{"compound": "CaRhSi(100) slab", "space_group": "#129", "system": "10.2 Å thick film", "method": "PET-OMAD-S (machine-learned potential)", "surface energy [J m⁻²]": 1.20}
{"compound": "D019 MoIr3(10-10) slab", "system": "4.7 Å thick film", "method": "HSE06", "remark": "doubtful: it includes the strain energy of another functional's geometry", "surface energy [J m⁻²]": 3.17}
{"compound": "Sc2Hf2BiAs", "space_group": "#74", "method": "r²SCAN", "average DOS within approximately ±0.4 eV of the Fermi level [states/eV per atom]": 0.738, "formation energy referenced to the P4/nmm phases of ScHfBi and ScHfAs [meV/atom]": 49.58}
{"compound": "YbCuPbSe3", "space_group": "#63", "system": "neutral Pb_Yb defect, 36-atom host supercell", "method": "r²SCAN", "mean radial shift ⟨Δr⟩ of the defect's first neighbours (negative if inward) [Å]": 0.118, "greatest distance moved by any host atom [Å]": 0.138}
{"compound": "Pb2CdSeTe2", "space_group": "C2/m", "system": "(110) surface, 12.5 Å film", "method": "HSE06", "ionisation energy [eV]": 5.10}
{"compound": "IrNi2InB", "space_group": "P2/m", "system": "Ga substituting for B, 1 in 6", "method": "SG4", "average DOS within approximately ±0.4 eV of the Fermi level [states/eV per atom]": 0.546}
{"compound": "FeCo2Al4", "space_group": "#139", "system": "neutral Co_Al defect, 28-atom host supercell", "method": "PBEsol", "average DOS within approximately ±0.4 eV of the Fermi level [states/eV per atom]": 0.606, "spin polarisation near the Fermi level [%]": -15.84, "cell spin magnetic moment [μ_B]": 2.52, "largest on-site spin moment [μ_B]": 1.635}
{"compound": "CsNaCd2Sb2(11-20) slab", "space_group": "#164", "system": "9.7 Å thick film", "method": "r²SCAN+D3(BJ)-ATM", "ionisation energy [eV]": 3.62}